First-principles data

crystal, symmetry, functional, remark, result
CsTlCdTe3, Cc, r2SCAN+rVV10, -, total magnetic moment per atom 0.00 μ_B/atom
SmNiB4 (samarium nickel boride), Cmmm, "phonons alone in r2SCAN, at 300 K", -, electronic mean free path ℓ at T = 300 K calculated with r²SCAN 7.3 nm
MgZn4Be3Te8 (magnesium zinc beryllium telluride), P-4, r2SCAN, -, energy relative to the most stable decomposition products 24 meV per atom
Cs3CuO3 (cesium copper oxide), P-1, r2SCAN+U, -, total magnetic moment per atom 0.00 μ_B/atom
Ag4Li2Te2Se, P-3m1, r2SCAN+D4, -, D_calc 6.27 g/cm3
ZnTh6S4, Cmcm, r2SCAN, -, intermediate-to-maximum principal plasma frequency ratio 0.67; planar-surface α_s 36 %; visible light transmission (VLT) at 10 nm film thickness 37 %; −ε_1/ε_2 at 633 nm 0.73; reflectance at 633 nm 66 %; reflectance difference between polarizations at 633 nm 4 points
Al2ZnSiN4, Pmn2_1, r2SCAN, -, bulk modulus B 212 GPa
GdLu3O6 (gadolinium lutetium oxide), Ibca, r2SCAN, without scattering by spins, κ_lat along the a axis at 300 K from the phonon Boltzmann equation in r2SCAN 11.58 W m⁻¹ K⁻¹; BTE-calculated b-direction phonon thermal conductivity κ_ph at 300 K in r2SCAN 11.39 W m⁻¹ K⁻¹; c-axis lattice thermal conductivity at 300 K from the Boltzmann transport equation with r2SCAN 12.16 W m⁻¹ K⁻¹; mean κ_lat at 300 K with no phonon–isotope scattering (r2SCAN phonon BTE) 11.73 W m⁻¹ K⁻¹; largest principal value of the r2SCAN BTE lattice thermal conductivity tensor at 300 K 12.16 W m⁻¹ K⁻¹